r2SCAN ΔSCF predicts that the O–Be complex (O_N–Be_B) in h-BN (at the measured lattice, charge 0, atom: Be with 2 N at 1.53 Å and 1 O at 1.58 Å, part of the defect) (remark: such values missed their lab check, which had only other elements; functionals differ on Be's initial-state shifts) has an initial-state contribution to the Be 1s core-level shift relative to substitutional Be on the B site in charge state -1 of 2.34 eV and a core-hole screening contribution to the Be 1s binding-energy shift with respect to substitutional Be_B with charge -1 of 0.14 eV.